Computed values

| crystal | system | method | remark | oxygen K-edge XAS onset (0.25 Mb cross-section threshold) [eV] | centre of gravity of the oxygen K-edge X-ray absorption spectrum over 528–548 eV [eV] | location of the 1st of 3 maxima in the O K-edge absorption cross-section [eV] | O K-edge NEXAFS peak energy (2nd peak out of 3) [eV] | O K-edge absorption peak energy (3rd of 3 peaks) [eV] |
|---|---|---|---|---|---|---|---|---|
| low-density amorphous InGaZnO4 (5.24 g/cm³) | O atom (neighbours Ga at 1.83 Å (which has 4 O), Zn at 1.88 Å (3 O), Zn at 1.90 Å (3 O); 3.28 Å from the defect) at an O vacancy (charge 0; the missing O was bonded to 1 In and 2 Zn; nearest metals In at 1.7 Å, Zn at 1.7 Å, Zn at 2.9 Å, Ga at 3.1 Å and Ga at 3.3 Å), broadening = 1 eV, energy calibrated to expt. ZnO peak | r2SCAN with a full core hole | such values missed their lab check; a learned potential made the glass | 532.57 | 538.55 | 534.4 | 536.6 | 539.5 |